Computed values

With RPBE, we obtain for Cr migration by the vacancy mechanism in Ta [Im-3m] (path: the lowest for long-range travel, on Ta's site, paired with a vacancy of Ta) (remark: the same calculation in PBEsol missed its lab check) a lowest principal value of the migration dipole tensor, P_saddle − ⟨P_ground⟩ with the ground state averaged over its orientations (positive when it dilates the lattice) of 4.0 eV, a middle principal value of the elastic dipole difference between the transition state and the orientational average of the ground state, positive for expansion of 4.0 eV and a highest principal value of the activation elastic dipole tensor (saddle point minus orientation-averaged ground state, positive for expansion) of 4.6 eV.

Calculations on vacancy-assisted diffusion of substitutional beryllium on magnesium sites in MgO (magnesium monoxide) [Fm-3m] (path: the lowest for long-range travel, charge -2) with HSE (remark: a rival form or path lies close; not checked against measurements) yield a lowest principal value of the migration dipole tensor, P_saddle − ⟨P_ground⟩ with the ground state averaged over its orientations (positive when it dilates the lattice) of -3.2 eV, a middle principal value of the elastic dipole difference between the transition state and the orientational average of the ground state, positive for expansion of 2.5 eV and a highest principal value of the activation elastic dipole tensor (saddle point minus orientation-averaged ground state, positive for expansion) of 14.9 eV.

Calculations on Au migration by the interstitial mechanism in wurtzite BeO [P63mc] (path: the lowest for long-range travel within one plane, charge +1) with GGA-PBEsol (remark: a rival form or path lies close; not checked against measurements) yield a lowest principal value of the migration dipole tensor, P_saddle − ⟨P_ground⟩ with the ground state averaged over its orientations (positive when it dilates the lattice) of -5.5 eV, a middle principal value of the elastic dipole difference between the transition state and the orientational average of the ground state, positive for expansion of 2.5 eV and a highest principal value of the activation elastic dipole tensor (saddle point minus orientation-averaged ground state, positive for expansion) of 11.5 eV.

Calculations on vacancy-assisted diffusion of substitutional nitrogen on carbon sites in rock-salt tantalum(IV) carbide [Fm-3m] (path: the lowest for long-range travel) with r²SCAN (remark: a rival form or path lies close; not checked against measurements) yield a lowest principal value of the migration dipole tensor, P_saddle − ⟨P_ground⟩ with the ground state averaged over its orientations (positive when it dilates the lattice) of 4.8 eV, a middle principal value of the elastic dipole difference between the transition state and the orientational average of the ground state, positive for expansion of 10.5 eV and a highest principal value of the activation elastic dipole tensor (saddle point minus orientation-averaged ground state, positive for expansion) of 23.6 eV.

Calculations on migration of the manganese interstitial in β-carborundum (path: the lowest for long-range travel, charge +1) with r²SCAN (remark: a change of spin could lower the barrier; not checked against measurements) yield a lowest principal value of the migration dipole tensor, P_saddle − ⟨P_ground⟩ with the ground state averaged over its orientations (positive when it dilates the lattice) of -3.2 eV, a middle principal value of the elastic dipole difference between the transition state and the orientational average of the ground state, positive for expansion of 8.5 eV and a highest principal value of the activation elastic dipole tensor (saddle point minus orientation-averaged ground state, positive for expansion) of 27.3 eV.

With GGA-PBEsol, we obtain for Mn migration by the vacancy mechanism in W [Im-3m] (path: the lowest for long-range travel, on W's site, paired with a vacancy of W) (remark: this method missed its lab check) a lowest principal value of the migration dipole tensor, P_saddle − ⟨P_ground⟩ with the ground state averaged over its orientations (positive when it dilates the lattice) of -6.8 eV, a middle principal value of the elastic dipole difference between the transition state and the orientational average of the ground state, positive for expansion of 2.0 eV and a highest principal value of the activation elastic dipole tensor (saddle point minus orientation-averaged ground state, positive for expansion) of 2.7 eV.

With GGA-PBEsol, we obtain for vacancy-assisted diffusion of substitutional gold on aluminum sites in fcc aluminium (path: the lowest for long-range travel) (remark: a rival form or path lies close; this method missed its lab check) a lowest principal value of the migration dipole tensor, P_saddle − ⟨P_ground⟩ with the ground state averaged over its orientations (positive when it dilates the lattice) of -0.2 eV, a middle principal value of the elastic dipole difference between the transition state and the orientational average of the ground state, positive for expansion of 1.3 eV and a highest principal value of the activation elastic dipole tensor (saddle point minus orientation-averaged ground state, positive for expansion) of 4.6 eV.

With GGA-PBEsol, we obtain for vacancy-assisted diffusion of substitutional sulfur on arsenic sites in ZB gallium monoarsenide (path: the lowest for long-range travel, charge -2) (remark: a rival form or path lies close; the same calculation in r2SCAN missed its lab check) a lowest principal value of the migration dipole tensor, P_saddle − ⟨P_ground⟩ with the ground state averaged over its orientations (positive when it dilates the lattice) of -19.8 eV, a middle principal value of the elastic dipole difference between the transition state and the orientational average of the ground state, positive for expansion of 1.4 eV and a highest principal value of the activation elastic dipole tensor (saddle point minus orientation-averaged ground state, positive for expansion) of 5.1 eV.